Computed values

Crystal & Space group & System & Method & Result \\
\hline
In2Ga4PAs5 & P3m1 & Pb substituting for In (next to 1 As and 3 P), 1 in 8 & r2SCAN & a-axis lattice constant 4.087 angstrom; c lattice constant 20.29 angstrom; mean dopant–neighbour distance over the 4 closest atoms 2.685 angstrom; ΔV/V (per-atom volumes) 1.123 % \\
SrN & C2/m, no. 12 & (001) facet, 6.6 Å thick layer & PBEsol & electron work function 1.85 eV \\